formula  space group  case  method  remark  result
tetragonal AlPbLi2  P4/mmm, tetragonal  -  DFT-PBE  doubtful  cell length a 4.751 Å; c 3.389 Å
trigonal HfKCsF6  P3m1, trigonal  +1.2% (0001) biaxial strain  PET-OMat-S (machine-learned potential)  -  strain energy 0.710 meV/atom; mean in-plane stress σ∥ (positive = tensile) 0.495 GPa
hexagonal BiCd2  P6/mmm, hexagonal  -  DFT (LDA)  without LO-TO splitting  highest-frequency Γ mode without LO–TO splitting 139 cm^-1
monoclinic NiTi3Si4  Pm, monoclinic  -  revPBE  -  density of states N(E) averaged over approximately EF ± 0.2 eV 0.480 states/eV per atom